Computed values

PBEsol on HSE06 geometries gives Hg_Mg in MgO in Fm3̄m (charge +1, spin 1/2, about D4h symmetry, nucleus: Hg with 6 O at 2.17 to 2.29 Å, part of the defect and with the most spin) a net unpaired spin inside the atomic Voronoi polyhedron of 0.224 electrons. PBEsol on HSE06 geometries gives a nearest-neighbor v_Ge–Hᵢ pair in diamond-cubic Ge in Fd3̄m (at the measured lattice, charge 0, spin 1/2, about Cs symmetry, nucleus: Ge with 3 Ge at 2.46 to 2.55 Å and 1 H at 2.72 Å, 3.57 Å from the atom with the most spin, mean of 2 alike) (remark: probably depends on the cell's size; sensitive to the k-mesh) a net unpaired spin inside the atomic Voronoi polyhedron of 0.039 electrons. r2SCAN on HSE06 geometries predicts that a nearest-neighbor C_O–Ti_Hf pair in o-HfO₂ in Pca2₁ (charge -1, spin 1/2, on the O site with 3 Hf at a mean 2.10 Å, about C1 symmetry, nucleus: C with 1 Ti at 1.89 Å and 2 Hf at 2.24 to 2.25 Å, part of the defect and with the most spin) (remark: this charge is never the stable one; the electron may be partly the host's own) has a net unpaired spin inside the atomic Voronoi polyhedron of 0.668 electrons. PBEsol on HSE06 geometries predicts that a nearest-neighbor Cl_O–La_Zr pair in monoclinic ZrO₂ in P2₁/c (charge +1, spin 1/2, on the O site with 3 Zr at a mean 2.09 Å, about C1 symmetry, nucleus: La with 6 O at 2.25 to 2.46 Å and 1 Cl at 2.84 Å, part of the defect, 3.75 Å from the atom with the most spin) (remark: this charge is never the stable one) has a net unpaired spin inside the atomic Voronoi polyhedron of 0.000 electrons. PBEsol on HSE06 geometries predicts that Ni on La's site in hexagonal La2O3 in P-3m1 (charge -1, spin 1, about C3v symmetry, nucleus: La with 7 O at 2.33 to 2.80 Å, 3.32 Å from the atom with the most spin, mean of 3 alike) has a net unpaired spin inside the atomic Voronoi polyhedron of 0.000 electrons. hybrid DFT (HSE06) gives a nearest-neighbor Be_Si–Ti_Si pair in 4H-SiC in P6₃mc (4H polytype, charge -1, spin 1/2, on the hexagonal site of Si and the quasi-cubic site of Si, about C1 symmetry, nucleus: Si with 4 C at 1.86 to 1.90 Å, 1.86 Å from the atom with the most spin, the 3rd highest in isotropic coupling's size of 3 such) a net unpaired spin inside the atomic Voronoi polyhedron of 0.005 electrons, a site-projected net spin of s character (PAW sphere) of -0.003 electrons, a p-orbital spin population in the atom's PAW sphere of -0.007 electrons and a d-projected spin magnetization within the atom's PAW sphere of 0.009 electrons. DD-PBE0 on HSE06 geometries gives Hg_Si in β-Si₃N₄ in P6₃/m (charge +1, spin 3/2, about C1 symmetry, nucleus: Hg with 4 N at 2.04 to 2.15 Å, part of the defect, 2.13 Å from the atom with the most spin) (remark: the ground state is unsure) a net unpaired spin inside the atomic Voronoi polyhedron of 0.132 electrons. PBEsol on HSE06 geometries predicts that Bi_Si in diamond cubic Si (charge 0, spin 1/2, about Td symmetry, nucleus: Si with 4 Si at 2.36 Å, 6.67 Å from the atom with the most spin, mean of 4 alike) (remark: the cell is far too small for this state) has a net unpaired spin inside the atomic Voronoi polyhedron of 0.004 electrons. DD-PBE0 on HSE06 geometries predicts that Hᵢ in cubic InP in F4̄3m (charge 0, spin 1/2, about C3v symmetry, nucleus: P with 4 In at 2.55 to 2.56 Å, 6.49 Å from the atom with the most spin, mean of 3 alike) (remark: this charge is never the stable one) has a net unpaired spin inside the atomic Voronoi polyhedron of 0.017 electrons. hybrid DFT (HSE06) gives a nearest-neighbor Al_Hf–N_O pair in HfZrO₄ in Pc (polar orthorhombic phase, Hf and Zr in alternate (001) planes, charge +3, spin 1/2, on the O site with 2 Hf and 1 Zr at a mean 2.11 Å, about C1 symmetry, nucleus: Hf with 7 O at 2.08 to 2.28 Å, 3.03 Å from the atom with the most spin) a net unpaired spin inside the atomic Voronoi polyhedron of 0.002 electrons. r2SCAN on HSE06 geometries predicts that vanadium on the gallium site in cubic GaAs (charge 0, spin 1, about Td symmetry, nucleus: Ga with 4 As at 2.45 to 2.46 Å, 4.02 Å from the atom with the most spin, mean of 12 alike) has a net unpaired spin inside the atomic Voronoi polyhedron of 0.007 electrons. hybrid DFT (HSE06) predicts that Ruᵢ in wurtzite GaN in P6₃mc (charge +1, spin 1/2, about Cs symmetry, nucleus: Ru with 6 N at 2.21 to 2.50 Å and 6 Ga at 2.28 to 2.69 Å, part of the defect and with the most spin) (remark: this charge is never the stable one) has a net unpaired spin inside the atomic Voronoi polyhedron of 0.736 electrons, a site-projected net spin of s character (PAW sphere) of 0.005 electrons, a p-orbital spin population in the atom's PAW sphere of 0.001 electrons and a d-projected spin magnetization within the atom's PAW sphere of 0.706 electrons. PBEsol on HSE06 geometries gives Sc_Si in sinoite (Si₂N₂O) (charge +1, spin 1, about C1 symmetry, nucleus: Si with 1 O at 1.61 Å and 3 N at 1.71 to 1.75 Å, 1.75 Å from the atom with the most spin) a net unpaired spin inside the atomic Voronoi polyhedron of -0.002 electrons. hybrid DFT (HSE06) predicts that Si on Ga's site next to Zn on Ga's site in beta-Ga2O3 in C2/m (charge +1, spin 1/2, on the Ga site with 4 O at a mean 1.84 Å and the Ga site with 4 O at a mean 1.84 Å, about C1 symmetry, nucleus: Si with 4 O at 1.63 to 1.66 Å, part of the defect, 4.72 Å from the atom with the most spin) has a net unpaired spin inside the atomic Voronoi polyhedron of 0.000 electrons. r2SCAN on HSE06 geometries predicts that a nearest-neighbor La_Hf–Hᵢ pair in hafnon (HfSiO₄) (charge +1, spin 1/2, about C1 symmetry, nucleus: Si with 4 O at 1.60 to 1.65 Å, 1.65 Å from the atom with the most spin) (remark: the defect's images may have set the spin's place) has a net unpaired spin inside the atomic Voronoi polyhedron of -0.009 electrons. r2SCAN on HSE06 geometries predicts that Hf_Ga in zinc blende GaP (charge 0, spin 1/2, about D2 symmetry, nucleus: Ga with 4 P at 2.35 to 2.36 Å, 3.9 Å from the atom with the most spin, mean of 4 alike, the higher in isotropic coupling's size of 2 such) has a net unpaired spin inside the atomic Voronoi polyhedron of 0.008 electrons. DD-PBE0 on HSE06 geometries gives Be on Al's site next to Sc on Al's site in wurtzite AlN in P63mc (charge +1, spin 1, about C1 symmetry, nucleus: Sc with 4 N at 2.02 to 2.14 Å, part of the defect, 3.77 Å from the atom with the most spin) a net unpaired spin inside the atomic Voronoi polyhedron of 0.063 electrons. hybrid DFT (HSE06) predicts that Cr_Ti in rutile TiO₂ in P4₂/mnm (charge +1, spin 1/2, about C1 symmetry, nucleus: Ti with 6 O at 1.92 to 2.00 Å, 2.96 Å from the atom with the most spin) has a net unpaired spin inside the atomic Voronoi polyhedron of 0.006 electrons, a site-projected net spin of s character (PAW sphere) of 0.002 electrons, a p-orbital spin population in the atom's PAW sphere of 0.002 electrons and a d-projected spin magnetization within the atom's PAW sphere of 0.004 electrons. DD-PBE0 on HSE06 geometries gives Cr_C in cubic diamond (C) (charge 0, spin 1, about Td symmetry, nucleus: Cr with 12 C at 1.78 to 2.57 Å, part of the defect and with the most spin) a net unpaired spin inside the atomic Voronoi polyhedron of 1.923 electrons. DD-PBE0 on HSE06 geometries gives Zr_Y in cubic Y₂O₃ in Ia3̄ (charge 0, spin 1/2, on the Y site with 6 O at a mean 2.28 Å, about C3 symmetry, nucleus: Y with 6 O at 2.25 to 2.33 Å, 3.52 Å from the atom with the most spin, mean of 3 alike) a net unpaired spin inside the atomic Voronoi polyhedron of 0.003 electrons. DD-PBE0 on HSE06 geometries predicts that Ir_Si in zinc blende SiGe (an ordered alloy, charge 0, spin 1/2, about C3v symmetry, nucleus: Ge with 1 Ir at 2.39 Å and 3 Si at 2.39 Å, 2.39 Å from the atom with the most spin) has a net unpaired spin inside the atomic Voronoi polyhedron of 0.150 electrons.